DFT results

1. NbCo3Al2 (P4/mmm, #123): PBEsol (remark: without LO-TO splitting) highest-frequency Γ mode without LO–TO splitting 386 cm-1
2. AgInTe2O8 (C2/m), +3% biaxial strain in the (001) plane, other dimensions held: PET-MAD-S 1.6 (machine-learned potential) (remark: doubtful: it relaxed to a cell whose proportions differ from the given one's by over 8%; without LO-TO splitting) highest-frequency Γ mode without LO–TO splitting 813 cm-1
3. Ba5Te3SSe (Cm), +5.4% shear strain between [001] and [010]: PET-OMAD-S (machine-learned potential) (remark: without LO-TO splitting) highest-frequency Γ mode without LO–TO splitting 184 cm-1
4. BaCa4Te5 (C2/m): MACE-MPA-0 (machine-learned potential) (remark: without LO-TO splitting) highest-frequency Γ mode without LO–TO splitting 175 cm-1
5. Li2TaBiO6 (R3, #146): PBEsol (remark: without LO-TO splitting) highest-frequency Γ mode without LO–TO splitting 770 cm-1
6. Ru2Ga3 (I4/mmm): HSE06 (remark: without LO-TO splitting) highest-frequency Γ mode without LO–TO splitting 252 cm-1
7. CaZn3Al (I4mm, #107): PET-OMat-S (machine-learned potential) (remark: without LO-TO splitting) highest-frequency Γ mode without LO–TO splitting 284 cm-1
8. CaTe (P63/mmc): r²SCAN (remark: without LO-TO splitting) highest-frequency Γ mode without LO–TO splitting 251 cm-1
9. CoNiCu2 (I-4m2, #119): PBEsol (remark: without LO-TO splitting) highest-frequency Γ mode without LO–TO splitting 285 cm-1
10. TaNi (P4/nmm, #129): HSE06 (remark: without LO-TO splitting) highest-frequency Γ mode without LO–TO splitting 233 cm-1
11. LiBeSb (P4/nmm, #129): PBEsol (remark: without LO-TO splitting) highest-frequency Γ mode without LO–TO splitting 415 cm-1
12. TiNiGe (Pnma, #62), +1% uniaxial strain along [010]: r²SCAN (remark: without LO-TO splitting) highest-frequency Γ mode without LO–TO splitting 309 cm-1
13. CSi3 (P-6m2, #187): HSE06 (remark: without LO-TO splitting) highest-frequency Γ mode without LO–TO splitting 791 cm-1
14. WMo2S4Te2 (Cm, #8), -1% uniaxial strain along [010]: PET-OMat-S+D3(BJ) (machine-learned potential) (remark: without LO-TO splitting) highest-frequency Γ mode without LO–TO splitting 433 cm-1
15. HgTlAs3O6 (R3, #146): MACE-MPA-0 (machine-learned potential) (remark: without LO-TO splitting) highest-frequency Γ mode without LO–TO splitting 728 cm-1
16. YbOCl (R-3m, #166), at 6 GPa: r2SCAN+D3(BJ) (remark: doubtful: two programs disagree under rVV10; without LO-TO splitting) highest-frequency Γ mode without LO–TO splitting 486 cm-1